B-site Cu in cubic boron arsenide (F$\bar{4}$3m, #216) (M$_{tot}$ = 1 μ_B at q = -1, M$_{tot}$ = 0 μ_B at q = -2) was studied in HISS, where its mass-weighted displacement ΔQ between the charge states (-1/-2) equals 1.33 amu^½ Å and its largest displacement of an atom between the charge states (-1/-2) equals 0.07 Å.
Within DFT (r2SCAN), the point defect Zn_Si in zinc-blende SiC (μ_tot(q = 0) = 2 μB, μ_tot(q = -1) = 1 μB) is found to have a mass-weighted displacement ΔQ between the charge states (0/-1) of 1.37 amu^½ Å and a largest displacement of an atom between the charge states (0/-1) of 0.13 Å.
The (N_O–H_i) defect complex in low quartz (SiO2) (μ_tot(q = +1) = 1 μB, μ_tot(q = 0) = 0 μB) was studied in DFT (r2SCAN), where its mass-weighted displacement ΔQ between the charge states (+1/0) equals 1.74 amu^½ Å and its largest displacement of an atom between the charge states (+1/0) equals 0.16 Å.
Within hybrid DFT (HSE06), interstitial H near the SiO2/Si(001) interface (amorphous SiO2 layer, 0.6 Å away from interface 1, bonded to 2 silicon atom(s) when the charge is +1 and 1 when it is -1) (remark: one site in one model; its depth differs with its charge; this method missed its lab check; includes rebonding) is found to have a mass-weighted displacement ΔQ between the charge states (+1/-1) of 6.9 amu^½ Å.